Simulation summary

In2CuSbO6 in R3 by r2SCAN meta-GGA => absorption of a small sphere in water (400 to 700 nm) 3.0 μm²/μm³, absorption of a small sphere in water (700 to 1350 nm) 4.1 μm²/μm³
Sr-Ga-Sn compound SrGa4Sn4 in P42/nmc by r2SCAN meta-GGA => absorption of a small sphere in water (400 to 700 nm) 7.7 μm²/μm³, absorption of a small sphere in water (700 to 1350 nm) 1.9 μm²/μm³
Ca3Ni2Ga4 in C2/m by r2SCAN meta-GGA => absorption of a small sphere in water (400 to 700 nm) 23 μm²/μm³, absorption of a small sphere in water (700 to 1350 nm) 5.1 μm²/μm³
lanthanum osmium rhodium chloride (La4OsRhCl2) in P2/m by r2SCAN+rVV10 => absorption of a small sphere in water (400 to 700 nm) 11 μm²/μm³, absorption of a small sphere in water (700 to 1350 nm) 7.2 μm²/μm³
Al2AuIr2MnTi2 in P-4m2 by r2SCAN meta-GGA => absorption of a small sphere in water (400 to 700 nm) 9.1 μm²/μm³, absorption of a small sphere in water (700 to 1350 nm) 4.4 μm²/μm³
La2TiIr3Ge4 in P-4m2 by r2SCAN meta-GGA => absorption of a small sphere in water (400 to 700 nm) 18 μm²/μm³, absorption of a small sphere in water (700 to 1350 nm) 6.2 μm²/μm³
Ti-Rh-Zn compound TiRh4Zn3 in P4/mmm by r2SCAN meta-GGA => absorption of a small sphere in water (400 to 700 nm) 10 μm²/μm³, absorption of a small sphere in water (700 to 1350 nm) 5.2 μm²/μm³
Cu-Au compound CuAu3 in I4/mmm by r2SCAN meta-GGA => absorption of a small sphere in water (400 to 700 nm) 30 μm²/μm³, absorption of a small sphere in water (700 to 1350 nm) 1.2 μm²/μm³
LaRu2PdGa4 in R-3m by r2SCAN meta-GGA => absorption of a small sphere in water (400 to 700 nm) 18 μm²/μm³, absorption of a small sphere in water (700 to 1350 nm) 6.2 μm²/μm³
Sr-Sn compound Sr5Sn3 in I4/mcm by r2SCAN meta-GGA => absorption of a small sphere in water (400 to 700 nm) 17 μm²/μm³, absorption of a small sphere in water (700 to 1350 nm) 3.2 μm²/μm³
tantalum niobium carbide (TaNbC) in C2/m by r2SCAN meta-GGA => absorption of a small sphere in water (400 to 700 nm) 12 μm²/μm³, absorption of a small sphere in water (700 to 1350 nm) 4.9 μm²/μm³
Hf-Nb-Mo compound HfNbMo6 in Amm2 by r2SCAN meta-GGA => absorption of a small sphere in water (400 to 700 nm) 11 μm²/μm³, absorption of a small sphere in water (700 to 1350 nm) 3.6 μm²/μm³
La-Ir-Pt-Au compound La4IrPtAu2 in P2/m by r2SCAN meta-GGA => absorption of a small sphere in water (400 to 700 nm) 23 μm²/μm³, absorption of a small sphere in water (700 to 1350 nm) 4.1 μm²/μm³
Sc2ZnSi2 in P4/mbm by r2SCAN meta-GGA => absorption of a small sphere in water (400 to 700 nm) 12 μm²/μm³, absorption of a small sphere in water (700 to 1350 nm) 5.8 μm²/μm³
Y-Pt-Sn compound YPtSn in P-62m by r2SCAN meta-GGA => absorption of a small sphere in water (400 to 700 nm) 12 μm²/μm³, absorption of a small sphere in water (700 to 1350 nm) 3.2 μm²/μm³
Gd-Ir compound GdIr2 in Fd-3m by r2SCAN meta-GGA => absorption of a small sphere in water (400 to 700 nm) 11 μm²/μm³, absorption of a small sphere in water (700 to 1350 nm) 2.9 μm²/μm³
La-Cu-Al compound La2Cu4Al5 in Fmmm by r2SCAN meta-GGA => absorption of a small sphere in water (400 to 700 nm) 14 μm²/μm³, absorption of a small sphere in water (700 to 1350 nm) 4.4 μm²/μm³
GaPd7As2Te2 in I4/mmm by r2SCAN meta-GGA => absorption of a small sphere in water (400 to 700 nm) 18 μm²/μm³, absorption of a small sphere in water (700 to 1350 nm) 3.2 μm²/μm³
Sr-Zn compound SrZn2 in P63/mmc by r2SCAN meta-GGA => absorption of a small sphere in water (400 to 700 nm) 20 μm²/μm³, absorption of a small sphere in water (700 to 1350 nm) 4.9 μm²/μm³
Cu2GeSe4 in I-42m by r2SCAN meta-GGA => absorption of a small sphere in water (400 to 700 nm) 12 μm²/μm³, absorption of a small sphere in water (700 to 1350 nm) 27 μm²/μm³
Mg-Pd compound MgPd4 in I4/m by r2SCAN meta-GGA => absorption of a small sphere in water (400 to 700 nm) 18 μm²/μm³, absorption of a small sphere in water (700 to 1350 nm) 3.9 μm²/μm³
Ir-Pd-Sn compound Ir3PdSn4 in P2/m by r2SCAN meta-GGA => absorption of a small sphere in water (400 to 700 nm) 19 μm²/μm³, absorption of a small sphere in water (700 to 1350 nm) 6.8 μm²/μm³
Sc-Zr-Ru compound Sc3ZrRu4 in R-3m by r2SCAN meta-GGA => absorption of a small sphere in water (400 to 700 nm) 12 μm²/μm³, absorption of a small sphere in water (700 to 1350 nm) 9.7 μm²/μm³
yttrium gallium silicide (Y2Ga3Si2) in C2/m by r2SCAN meta-GGA => absorption of a small sphere in water (400 to 700 nm) 11 μm²/μm³, absorption of a small sphere in water (700 to 1350 nm) 3.6 μm²/μm³